First-principles data

With rev-vdW-DF2, we obtain for Ta in place of one Si atom 4.5 Å below the Si-terminated hexagonal MoSi2(10-11) surface (remark: this method missed its lab check on pure metals) a reaction energy ΔE for host + Ta(s) → Ta-substituted host + Si(s) of 1.69 eV.